First-principles data

At the DFT-HSE06 level, Zr_Ga in GaN (ground-state configuration in each charge state) (remark: not checked against measurements) shows an E_f(strained) − E_f(unstrained) for q = +1 at EF = E_VBM, hydrostatic ΔV/V0 = -1.5% of 145 meV, an E_f(strained) − E_f(unstrained) for q = +1 at EF = E_VBM, hydrostatic ΔV/V0 = +1.5% of -139 meV, a change in defect formation energy at -2% biaxial strain in the (001) plane for charge state +1, with the Fermi level at the VBM of 421 meV, a change in defect formation energy at +2% biaxial strain in the (001) plane for charge state +1, with the Fermi level at the VBM of -289 meV, a ΔE^f (q = +1, EF = Ev, σ ∥ [100], ε = -1%) of 108 meV and a ΔE^f (q = +1, EF = Ev, σ ∥ [100], ε = +1%) of -38 meV. According to B2GP-PLYP-D3(BJ)//ωB97X-D3(BJ), the gas-phase dissociative electron attachment e⁻ + SbH2(NCO) → SbH2 + NCO⁻ (remark: not checked against measurements) has a thermochemical reaction threshold ΔE(0 K) of -0.31 eV. At the r2SCAN+rVV10 level, a fully strained (unrelaxed in-plane) epitaxial Nb layer on Pt(111) (remark: this method missed its lab check on wetting; the slab's magnetism may be an artefact) shows a ΔEf (ML 1) per atom vs. unstrained bulk metal, negative for wetting of -0.17 eV, an incremental formation energy per atom of layer 2 vs. unstrained bulk metal of 0.04 eV, an incremental formation energy per atom of layer 3 vs. unstrained bulk metal of 0.27 eV, an excess surface energy of the monolayer-covered substrate over the bare substrate, bulk-metal reference of -0.41 J/m^2, an average energy per atom to desorb the whole first monolayer as free atoms of 6.93 eV and a burial energy per atom of the first monolayer, below the substrate's top layer of -1.35 eV. At the DD-RSH-CAM level, interstitial Co in h-BN (space group P63/mmc) (remark: a lower state may be missing; this method missed its lab check on levels) shows a zero-phonon line energy E_ZPL for capture of an electron by the defect with charge +2 of 4.85 eV, a lattice relaxation energy for electron capture by the +2 charge state of 0.43 eV, an average phonon energy for electron capture in charge state +2 of 131 meV, a lower limit of the Huang-Rhys parameter for electron capture at q = +2 of 3.3, a classical barrier for nonradiative electron capture in the +2 charge state of 11.48 eV and a PL peak position for radiative electron capture by the +2 charge state of 4.43 eV. According to optB88-vdW//rev-vdW-DF2, TiF₄ on the N/Ti-terminated (100) surface of TiN (remark: the same calculation in rev-vdW-DF2 missed its lab check on binding energies) has a harmonic ΔG_ads at 200 °C, 10 Pa of -1.87 eV, a harmonic ΔG_ads at 300 °C, 10 Pa of -1.59 eV and a harmonic ΔG_ads at 400 °C, 10 Pa of -1.32 eV. At the DD-PBE0 level, amorphous gallium zinc oxide (Ga:Zn = 1:5 in atomic ratio) with interstitial chlorine (at a site where it rests at charge -1 as a chloride ion, with Cl bonded to Zn at 2.38 Å, Zn at 2.42 Å, Zn at 2.57 Å, Zn at 2.74 Å, Fermi level at the conduction band minimum, against ½Cl2) (remark: a learned potential made the glass; not checked against measurements; one site in one model; includes a lasting rearrangement of the glass) shows a formation energy of the defect in the -1 charge state of -2.03 eV. According to HSE06 (relaxed in HSE06), interstitial F in amorphous In-Zn oxide (In:Zn = 1:1) (at a site where it rests at charge -1 as a fluoride ion, with F bonded to In at 2.02 Å, Zn at 2.05 Å, Fermi level at the conduction band minimum, against ½F2) (remark: a learned potential made the glass; not checked against measurements; one site in one model) has a formation energy of the defect in the -1 charge state of -2.32 eV. According to scalar-relativistic r2SCAN, a single gas-phase pair of neutral Cr and Xe atoms (lowest state found, E_int/Vnn, with Vnn the nuclear repulsion energy) (remark: not checked against measurements) has a Coulomb screening factor for atoms 0.3 Å apart of 0.131, a Coulomb screening factor for atoms 0.35 Å apart of 0.104, a Coulomb screening factor for atoms 0.4 Å apart of 0.0833, a Coulomb screening factor for atoms 0.45 Å apart of 0.0679, a Coulomb screening factor for atoms 0.5 Å apart of 0.0548 and a Coulomb screening factor for atoms 0.6 Å apart of 0.0357.